Formula, Symmetry, Functional, Magnetic moment [μB per atom]
TlAg11V12F72, C2/m, r2SCAN, 0.00